Simulation summary

At the r2SCAN+rVV10 level, BeLa2Si5 (space group Amm2) shows a total magnetic moment per atom of 0.0 μ_B/atom.